Simulation summary

intermetallic SrPdSn3 (space group I4mm, no. 107), r²SCAN geometry; GGA-PBEsol; ballistic conductance per area (across the (001) plane) 0.322 ×10¹⁵ S/m²; ballistic conductance per area (across the (100) plane) 0.431 ×10¹⁵ S/m²; ballistic conductance per area (across the (110) plane) 0.432 ×10¹⁵ S/m²; ballistic conductance per area (across the (101) plane) 0.425 ×10¹⁵ S/m²; ballistic conductance per area (across the (111) plane) 0.427 ×10¹⁵ S/m²
Mg2Cu3Si (space group P63/mmc), r2SCAN structure; LAK; ballistic conductance per area (across the (0001) plane) 0.655 ×10¹⁵ S/m²; ballistic conductance per area (across the (10-10) plane) 0.397 ×10¹⁵ S/m²; ballistic conductance per area (across the (11-20) plane) 0.415 ×10¹⁵ S/m²; ballistic conductance per area (across the (10-11) plane) 0.485 ×10¹⁵ S/m²
intermetallic La5Ni2Al3 (space group Cmcm, no. 63), r²SCAN geometry, b < c < a setting; GGA-PBEsol; ballistic conductance per area (across the (001) plane) 0.289 ×10¹⁵ S/m²; ballistic conductance per area (across the (100) plane) 0.257 ×10¹⁵ S/m²; ballistic conductance per area (across the (010) plane) 0.242 ×10¹⁵ S/m²; ballistic conductance per area (across the (110) plane) 0.247 ×10¹⁵ S/m²; ballistic conductance per area (across the (101) plane) 0.284 ×10¹⁵ S/m²; ballistic conductance per area (across the (011) plane) 0.259 ×10¹⁵ S/m²
Lu6Ni2Ga (space group Immm), r2SCAN structure, axes a < b < c; r²SCAN+SOC; ballistic conductance per area (across the (001) plane) 0.163 ×10¹⁵ S/m²; ballistic conductance per area (across the (100) plane) 0.248 ×10¹⁵ S/m²; ballistic conductance per area (across the (010) plane) 0.201 ×10¹⁵ S/m²; ballistic conductance per area (across the (110) plane) 0.225 ×10¹⁵ S/m²; ballistic conductance per area (across the (101) plane) 0.215 ×10¹⁵ S/m²; ballistic conductance per area (across the (011) plane) 0.186 ×10¹⁵ S/m²
Ni2GeP (space group Pbcm, no. 57), r2SCAN-optimized geometry, lattice parameters a > b > c; r²SCAN+SOC; ballistic conductance per area (across the (111) plane) 0.711 ×10¹⁵ S/m²
BaNi2Si2 (barium nickel silicide) (space group Cmcm, no. 63), geometry optimized at the r²SCAN level, axis convention b < a < c; GGA-PBEsol; ballistic conductance per area (across the (001) plane) 0.295 ×10¹⁵ S/m²; ballistic conductance per area (across the (100) plane) 0.280 ×10¹⁵ S/m²; ballistic conductance per area (across the (010) plane) 0.300 ×10¹⁵ S/m²; ballistic conductance per area (across the (110) plane) 0.293 ×10¹⁵ S/m²; ballistic conductance per area (across the (101) plane) 0.304 ×10¹⁵ S/m²; ballistic conductance per area (across the (011) plane) 0.328 ×10¹⁵ S/m²
Heusler Ni2NbGa (space group Fm-3m), r2SCAN structure; HSE (remark: the lattice has imaginary phonons at 295 K in one or more functionals); ballistic conductance per area (across the (001) plane) 0.523 ×10¹⁵ S/m²; ballistic conductance per area (across the (110) plane) 0.548 ×10¹⁵ S/m²; ballistic conductance per area (across the (111) plane) 0.569 ×10¹⁵ S/m²
CaCu5 (space group P6/mmm), r2SCAN structure; HSE; ballistic conductance per area (across the (0001) plane) 0.945 ×10¹⁵ S/m²; ballistic conductance per area (across the (10-10) plane) 0.648 ×10¹⁵ S/m²; ballistic conductance per area (across the (11-20) plane) 0.662 ×10¹⁵ S/m²; ballistic conductance per area (across the (10-11) plane) 0.871 ×10¹⁵ S/m²
Hf3Ni4Ge4 (hafnium nickel germanide) (space group Immm, no. 71), r2SCAN-optimized geometry with lattice parameters a < b < c; LAK; ballistic conductance per area (across the (001) plane) 0.130 ×10¹⁵ S/m²; ballistic conductance per area (across the (100) plane) 0.227 ×10¹⁵ S/m²; ballistic conductance per area (across the (010) plane) 0.176 ×10¹⁵ S/m²; ballistic conductance per area (across the (110) plane) 0.219 ×10¹⁵ S/m²; ballistic conductance per area (across the (101) plane) 0.225 ×10¹⁵ S/m²; ballistic conductance per area (across the (011) plane) 0.180 ×10¹⁵ S/m²
Rh3In2S2 shandite, r²SCAN geometry; r²SCAN+SOC; ballistic conductance per area (across the (0001) plane) 0.354 ×10¹⁵ S/m²; ballistic conductance per area (across the (10-10) plane) 0.358 ×10¹⁵ S/m²; ballistic conductance per area (across the (11-20) plane) 0.357 ×10¹⁵ S/m²; ballistic conductance per area (across the (10-11) plane) 0.375 ×10¹⁵ S/m²
L12 zirconium trialuminide (space group Pm-3m, no. 221); TASK (remark: not checked against measurements); ballistic conductance per area (across the (001) plane) 0.740 ×10¹⁵ S/m²; ballistic conductance per area (across the (110) plane) 0.735 ×10¹⁵ S/m²; ballistic conductance per area (across the (111) plane) 0.728 ×10¹⁵ S/m²; ballistic conductance per area (mean over all planes) 0.738 ×10¹⁵ S/m²
zirconium carbosulfide MAX phase, r²SCAN geometry; HSE; ballistic conductance per area (across the (0001) plane) 0.170 ×10¹⁵ S/m²; ballistic conductance per area (across the (10-10) plane) 0.284 ×10¹⁵ S/m²; ballistic conductance per area (across the (11-20) plane) 0.282 ×10¹⁵ S/m²; ballistic conductance per area (across the (10-11) plane) 0.281 ×10¹⁵ S/m²